Simulation summary

Compound  Symmetry  Functional  abs. cross section per particle volume (small sphere in water, 400–700 nm) [μm²/μm³]  abs. cross section per particle volume (small sphere in water, 700–1350 nm) [μm²/μm³]
Ti2Rh9Cu  P4/mmm, tetragonal  r2SCAN  8.1  2.5